Task: estimate the LDA result for polar orthorhombic HfO₂ (space group Pca2_1) with 3.12% of the cations replaced by Ba and 3.12% by W (stress-free, one quasi-random Hf30BaWO64 cell) (remark: not checked against measurements).
Answer: direction-averaged optical permittivity 5.26

Q: What does r2SCAN+rVV10 give for tetragonal (P42/nmc) HfO2 with Al on 6.25% of the cation sites and H on 3.12% of the anion sites (stress-free, one quasi-random Hf30Al2O62H2 cell) (remark: not checked against measurements; the tetragonal cell is distorted, and is tetragonal only on average; the cell is held, and may deform if free)?
A: The direction-averaged optical permittivity is 4.68.

Q: What does r2SCAN+rVV10 give for monoclinic (P21/c) HfO2 with K on 6.25% of the cation sites and compensating vacancies on 4.69% of the O sites (stress-free, one quasi-random Hf30K2O61 cell) (remark: not checked against measurements)?
A: The direction-averaged optical permittivity is 4.43.

Task: estimate the HSE06 result for m-phase (P21/c) HfO₂ containing 12.5 at.% La on a cation basis and compensating V_O on 3.12% of the O sites, with La successively filling adjacent cation planes parallel to (001) of the polar phase (stress-free, Hf28La4O62 cell) (remark: not checked against measurements).
Answer: direction-averaged optical permittivity 4.22

Task: estimate the LDA result for P42/nmc tetragonal ZrO₂:(Y,H), Y on 3.12% of cation sites, H on 1.56% of anion sites (stress-free, one quasi-random Zr31YO63H cell) (remark: not checked against measurements).
Answer: direction-averaged optical permittivity 5.58

Task: estimate the HSE06 result for polar orthorhombic HfO₂ (space group Pca2_1) with 9.38% of the cations replaced by Sc and 9.38% by V (stress-free, one quasi-random Hf26Sc3V3O64 cell) (remark: not checked against measurements).
Answer: direction-averaged optical permittivity 4.58

Task: estimate the r2SCAN result for t-phase ZrO₂ (P42/nmc) with 6.25% Ca (cation-site basis) and 3.12% compensating O vacancies (O-site basis) (clamped to the polar phase's (001) plane at +2% biaxial strain, in its own lowest orientation, one quasi-random Zr30Ca2O62 cell) (remark: not checked against measurements; the tetragonal cell is distorted, and is tetragonal only on average).
Answer: direction-averaged optical permittivity 4.90

Task: estimate the r2SCAN result for tetragonal (P42/nmc) ZrO2 with Y on 12.5% of the cation sites, Si on 6.25% of the cation sites and compensating vacancies on 3.12% of the O sites (stress-free, one quasi-random Zr26Y4Si2O62 cell) (remark: not checked against measurements; the tetragonal cell is distorted, and is tetragonal only on average; the atoms moved further after the cell was relaxed, which leaves some stress).
Answer: direction-averaged optical permittivity 4.75

Q: What does LDA give for (Y, P) co-doped monoclinic HfO₂ (P21/c) with 3.12% Y and 3.12% P on the cation sites (stress-free, one quasi-random Hf30YPO64 cell) (remark: not checked against measurements)?
A: The direction-averaged optical permittivity is 4.85.

Task: estimate the HSE06 result for t-phase Hf₀.₇₅Zr₀.₂₅O₂ (P42/nmc) with 3.12% Mg (cation-site basis) and 1.56% compensating O vacancies (O-site basis) (stress-free, one quasi-random Hf23Zr8MgO63 cell) (remark: not checked against measurements).
Answer: direction-averaged optical permittivity 4.46

Q: What does LDA give for t-phase Hf₀.₂₅Zr₀.₇₅O₂ (P42/nmc) with 6.25% Ca (cation-site basis) and 3.12% compensating O vacancies (O-site basis) (stress-free, one quasi-random Zr23Hf7Ca2O62 cell) (remark: not checked against measurements; the tetragonal cell is distorted, and is tetragonal only on average)?
A: The direction-averaged optical permittivity is 5.31.

Task: estimate the PBEsol result for tetragonal (P42/nmc) ZrO2 with Eu on 6.25% of the cation sites and compensating vacancies on 1.56% of the O sites (stress-free, one quasi-random Zr30Eu2O63 cell) (remark: not checked against measurements).
Answer: direction-averaged optical permittivity 5.52

Task: estimate the PBEsol result for tetragonal (P42/nmc) ZrO2 with Sn on 6.25% of the cation sites (clamped to the polar phase's (001) plane at -2% biaxial strain, in its own lowest orientation, one quasi-random Zr30Sn2O64 cell) (remark: not checked against measurements).
Answer: direction-averaged optical permittivity 5.55

Task: estimate the r2SCAN+rVV10 result for t-phase ZrO₂ (P42/nmc) with 12.5% Al (cation-site basis) and 3.12% compensating O vacancies (O-site basis) (clamped to the polar phase's (111) plane at 0% biaxial strain, in its own lowest orientation, one quasi-random Zr28Al4O62 cell) (remark: not checked against measurements; the tetragonal cell is distorted, and is tetragonal only on average).
Answer: direction-averaged optical permittivity 4.82

Task: estimate the PBEsol result for monoclinic (P21/c) Hf₀.₅Zr₀.₅O₂ with Al on 6.25% and Ti on 3.12% of cation sites and compensating vacancies on 1.56% of O sites (stress-free, one quasi-random Zr15Hf14Al2TiO63 cell) (remark: not checked against measurements).
Answer: direction-averaged optical permittivity 5.06

Task: estimate the r2SCAN+rVV10 result for (La, P) co-doped monoclinic HfO₂ (P21/c) with 3.12% La and 3.12% P on the cation sites (stress-free, one quasi-random Hf30LaPO64 cell) (remark: not checked against measurements).
Answer: direction-averaged optical permittivity 4.47